Within PBEsol ΔSCF on r²SCAN geometries, N on O's site next to Zr on Hf's site in monoclinic HfO2 (space group P21/c) (charge -1, on the O site with 4 Hf at 2.14 to 2.25 Å, atom: Zr with 6 O at 2.06 to 2.28 Å and 1 N at 2.17 Å, part of the defect) (remark: such values missed their lab check, which had only other elements) is found to have a Zr 3d XPS chemical shift vs. Zr on the Hf site (q = 0) of -0.64 eV.
Within r²SCAN ΔSCF, the phosphorus–hydrogen complex (P_Si–H_i) in zircon-type ZrSiO4 (charge 0, atom: Zr with 8 O at 2.12 to 2.30 Å, 3.1 Å from the defect) (remark: such values missed their lab check, which had only other elements) is found to have a Zr 3d core-level shift relative to the perfect crystal of -0.29 eV, an initial-state term of ΔEB(Zr 3d) (defective minus perfect crystal) of -0.27 eV and a final-state term of the Zr 3d CLS (referenced to the defect-free bulk) of -0.02 eV.
Within PBEsol ΔSCF on HSE06 geometries, a Zr atom (bonded to 1 N at 2.02 Å and 7 O at 2.12 to 2.54 Å; bonded to the added N; 1.4 Å into the orthorhombic Hf0.5Zr0.5O2 from the interface) at an O vacancy with added N (charge +1; 0.6 Å into the orthorhombic Hf0.5Zr0.5O2 from the interface) in a stack of o-Hf0.5Zr0.5O2(100) on a-SiO2 (remark: atoms' shifts narrowly missed their lab check; one small model of the interface; the alloy is an ordered stand-in; includes a wider rearrangement of the stack) is found to have a Zr 3d core-level shift vs. the average line in pristine orthorhombic Hf0.5Zr0.5O2 of -0.27 eV, an initial-state part of the Zr 3d shift relative to the mean line inside the orthorhombic Hf0.5Zr0.5O2 without the defect of -0.24 eV and a final-state contribution to the Zr 3d core-level shift relative to the average line inside defect-free orthorhombic Hf0.5Zr0.5O2 of -0.03 eV.
Within HSE06 ΔSCF, a Zr atom (bonded to 6 O at 2.03 to 2.28 Å and 1 H at 2.05 Å; bonded to the added H; 5.0 Å into the amorphous Hf0.5Zr0.5O2 from the SiO2/Hf0.5Zr0.5O2 interface nearest the channel's upper face) at interstitial H (charge -1; 4.7 Å into the amorphous Hf0.5Zr0.5O2 from the SiO2/Hf0.5Zr0.5O2 interface nearest the channel's lower face) in a stack of Hf0.5Zr0.5O2/SiO2 on Si(001) (remark: atoms' shifts narrowly missed their lab check; one small model of the interface; a final state kept from drawing electrons into an empty level) is found to have a Zr 3d BE shift (reference: mean peak position inside the amorphous Hf0.5Zr0.5O2, defect absent) of -0.46 eV.
Within LAK ΔSCF on r²SCAN geometries, a Zr atom (bonded to 6 O at 2.08 to 2.25 Å and 1 N at 2.72 Å; 1.9 Å from the defect's centre; 2.7 Å into the amorphous ZrO2 from the electrode's outer plane) at an O vacancy (2.0 Å into the amorphous ZrO2 from the electrode's outer plane) in a stack of amorphous ZrO2 between TiN(001) electrodes with 5.2 more O per nm² (remark: atoms' shifts narrowly missed their lab check; one small model of the interface; includes a wider rearrangement of the stack; atoms move off their sites; the defect has rebonded away from its first site; a final state screened by an electron from the metal, up to 1 eV under the poorly screened one; the shift's zero is unsure by a few tenths of an eV) is found to have a Zr 3d XPS chemical shift from the mean binding energy 3–5.5 Å from the metal electrode in defect-free amorphous ZrO2 of 0.12 eV.
A Zr atom (bonded to 5 O at 2.09 to 2.22 Å and 1 Al at 3.03 Å; 2.0 Å from the defect's centre; 0.9 Å into the amorphous ZrO2 from the interface) at an O vacancy (charge -1; spin moment 1 μB; 0.1 Å into the amorphous Al2O3 from the interface) in a stack of amorphous ZrO2 on amorphous Al2O3 was studied in PBEsol ΔSCF on HSE06 geometries (remark: atoms' shifts narrowly missed their lab check; one small model of the interface; the mean of any spin-split line), where its Zr 3d core-level shift relative to the same atom in the defect-free structure equals -1.46 eV.
The zirconium–copper complex (Zr_Si–Cu_i) in low quartz (SiO2) (charge +1, atom: Zr with 4 O at 1.91 to 2.00 Å, part of the defect) was studied in r²SCAN ΔSCF (remark: such values missed their lab check, which had only other elements), where its Zr 3d XPS chemical shift vs. Zr on the Si site (q = 0) equals 1.02 eV, its initial-state term of ΔEB(Zr 3d) (reference: Zr on the Si site, defect charge 0) equals 1.27 eV and its final-state contribution to the Zr 3d core-level shift relative to Zr on the Si site in charge state 0 equals -0.25 eV.